Computed values

Crystal & Space group & Functional & Average Bader volume of Li [Å^3] & Average Bader volume of N [Å^3] & Average Bader volume of Br [Å^3] \\
\hline
Li6NBr3 & P21/c & DFT-r2SCAN & 3.9 & 30.6 & 41.2 \\